DFT results

formula  symmetry  method  maximum first-shell V–neighbour separation r_max [Å]
intermetallic TaV5Nb  P-1  r2SCAN  3.292